Crystal	Space group	Method	Average volume per atom [Å^3/atom]
NiIn3	I4/mmm	DFT (r2SCAN)	21.6
CuAl₂O₃(OH)	P2₁/m, #11	r²SCAN+D4	8.8